At the vdW-DF-cx level, InSe [P63/mmc, No. 194] shows a bulk modulus B_0 of 52 GPa. Experiment gives InSe (γ, R3m) a bulk modulus of 24 GPa (single crystal, single-crystal XRD).
At the PET-MAD-S 1.6 (machine-learned potential) level, BaSrGe6 [Fm-3m] shows a bulk modulus B_0 of 50 GPa.